{"formula": "β-germanium nitride", "case": "-3% (10-10) biaxial strain", "xc": "PET-OMat-S (machine-learned potential)", "volume [Å3/atom]": 12.2}
{"formula": "CuMo2Ti3", "sg": "#123", "xc": "DFT (r2SCAN)", "volume [Å3/atom]": 15.3}
{"formula": "CsRbCa2AsSb", "sg": "P4mm", "xc": "DFT (r2SCAN)", "formation energy per atom [eV per atom]": -1.03}
{"formula": "Ni2LaP2", "sg": "#139", "case": "at 5 gigapascals", "xc": "DFT-LDA", "density of states N(E) averaged over approximately EF ± 0.2 eV [states/eV per atom]": 0.350}
{"formula": "L12 Pd3Cr", "xc": "HSEsol", "remark": "not the ground state", "volume [Å3/atom]": 14.5}
{"formula": "RuTi3", "sg": "#123", "xc": "SCAN", "volume [Å3/atom]": 15.6}
{"formula": "Al2Co7", "sg": "#164", "xc": "PET-OMat-S (machine-learned potential)", "remark": "without LO-TO splitting", "highest optical phonon frequency at Γ [cm^-1]": 351}
{"formula": "AlN", "sg": "F-43m", "case": "+1.5% uniaxial strain along [001]", "xc": "GW (G0W0 from HSE06)", "theoretical Eg [eV]": 5.28, "observed": "unstrained AlN (zinc blende, F-43m): band gap = 5.34 eV (indirect)"}
{"formula": "Ag2ScYGe2", "sg": "#156", "xc": "hybrid DFT (HSE06)", "bulk modulus B0 [GPa]": 90}
{"formula": "SiGe", "sg": "#24", "xc": "hybrid DFT (HSE06)", "theoretical minimum direct band gap [eV]": 1.223}
{"formula": "NiIrY2B2N2", "sg": "#115", "xc": "WC", "density of states N(E) averaged over approximately EF ± 0.2 eV [states/eV per atom]": 0.313}
{"formula": "Pd2MgSb", "sg": "#71", "xc": "hybrid DFT (HSE06)", "density of states N(E) averaged over approximately EF ± 0.4 eV [states/eV per atom]": 0.258}
{"formula": "BeCaBaN2", "sg": "#63", "xc": "PET-OMAD-S (machine-learned potential)", "remark": "doubtful: the cell and its end members may not have kept one structure", "Ba2BeN2–Ca2BeN2 mixing energy (I4/mmm endmembers as reference) [meV per atom]": 86.34}
{"formula": "titanium disulfide", "sg": "#136", "case": "at 4 gigapascals", "xc": "DFT-LDA", "remark": "without LO-TO splitting", "highest optical phonon frequency at Γ [cm^-1]": 445}
{"formula": "AgPtCuAl", "sg": "Pmmm", "xc": "HISS", "theoretical Eg [eV]": 0.00}
{"formula": "WC-type hafnium monosulfide", "case": "+2.4% (11-20) biaxial strain", "xc": "BLYP", "density of states N(E) averaged over approximately EF ± 0.2 eV [states/eV per atom]": 0.070, "elastic strain energy [meV per atom]": 15.47, "average in-plane normal stress (+ tensile, − compressive) [GPa]": 5.647}